1. bare monoclinic HfO2(-111), surface Hf atom (bonded to 6 O, and to O of the adsorbate; 0.8 Å below the adsorbate-free surface's top heavy atom) beside intact adsorbed Si(OEt)4, coverage 0.76 per nm²: r²SCAN on r²SCAN+rVV10 geometries ground-state Bader charge of Hf 2.65 e, Bader charge on Hf in the core-hole state, including the charge of the hole 2.80 e